DFT results

HSE06 hybrid DFT run on CsNa2Bi (R-3m), neutral H interstitial, 32-atom cell, from the pure elements (remark: doubtful: it includes the strain energy of another functional's geometry) finished: formation energy = 1.05 eV
rVV10 run on GaAlAsSb (Pmm2), (010) surface, 18.8 Å film finished: theoretical smallest direct gap = 0.682 eV